DFT results

PBEsol predicts that SnZrS4 (space group Imma, no. 74) has a formation energy of -0.9 eV atom⁻¹. r2SCAN gives the (10-11) surface of CoPt4 (space group R-3m) (4.7 Å film) a net magnetic moment μ of 0.6 μB/atom. MEAM (force field) predicts that Ni5CoCr2 (space group I4/mmm, no. 139) has a shear sound speed (polycrystalline) of 3.037 km/s and a θD from elastic constants of 453.9 K. HSE06 predicts that a (001) slab of scheelite-type lithium scandium tetrafluoride (12.5-Å-thick slab) has a computed smallest valence-to-conduction band gap at the same k-point of 8.503 eV. PBEsol gives iron incorporated on the chromium sublattice (Fe_Cr) in ZnPd9Cr2 (space group P4/mmm, no. 123) (1 out of 8) (remark: not the ground state; doubtful) a total spin moment ms of the cell of 21.41 μ_B. vdW-DF2 gives Cd substituting for Ca in Ba2CaBiO6 (space group R-3) (1 in 4) (remark: doubtful: it includes the strain energy of another functional's geometry) a substitution energy of 4.8 eV. PBEsol gives a (101) slab of NiRu4Y5 (space group P4/mmm, no. 123) (6.6-Å-thick slab) a density of states within about 0.2 eV of the Fermi energy of 0.969 states/eV per atom. PBEsol predicts that Ru substituting for In (site 3 of 3) in Pt3In2 (space group P63/mmc) (1 in 16) has a density of states within about 0.4 eV of the Fermi energy of 0.336 states/eV per atom, an electron spin polarization in an energy window around EF of -7.57 %, a total spin moment ms of the cell of 2.407 μ_B and a maximum spin magnetic moment on a single atom of 1.563 μ_B. WC predicts that tin incorporated on the arsenic sublattice (Sn_As) in Na3AsSe3 (space group R3c, no. 161) (1 out of 4) (remark: doubtful: the moment doesn't fit the electron count, so bands are partly filled on this k-mesh) has a total spin moment ms of the cell of 0.750 μ_B and a maximum spin magnetic moment on a single atom of 0.118 μ_B. PET-OMat-S (machine-learned potential) predicts that ordered Hf0.25Zr0.75TaNb (space group Cm, no. 8) has a formation energy of 0.1 eV atom⁻¹. optB88-vdW gives PdZr2Si2 (space group P4/mbm, no. 127) a density of states within about 0.4 eV of the Fermi energy of 0.425 states/eV per atom. PBEsol gives P substituting for S (site 3 of 3) in Ba2HgS3 (space group Pnma) (8.33% P) a total spin moment ms of the cell of 1 μ_B and a maximum spin magnetic moment on a single atom of 0.442 μ_B. PBEsol gives ordered Hg0.8Zn0.2Se0.8Te0.2 (space group Imm2, no. 44) a Voigt–Reuss–Hill shear modulus of 15.83 GPa, a Hill Young's modulus EH of 43.08 GPa, a Poisson's ratio (Hill) of 0.360, a longitudinal sound speed in the polycrystalline material of 3.092 km/s, a shear sound speed (polycrystalline) of 1.445 km/s and a θD from elastic constants of 158.2 K. LDA predicts that a (100) slab of AuRbSe (space group Cmcm, no. 63) (10.1-Å-thick slab) has a computed smallest valence-to-conduction band gap at the same k-point of 1.375 eV. r2SCAN predicts that the (10-11) surface of SrO (space group P63/mmc) (11.9 Å film) has an E_vac − E_CBM of 2.4 eV. Experiment gives SrO (Fm-3m) an electron affinity of 1 eV. r2SCAN predicts that the (11-20) surface of Sr2AsI (space group R-3m) (4.6 Å film) has an E_vac − E_CBM of 2.0 eV.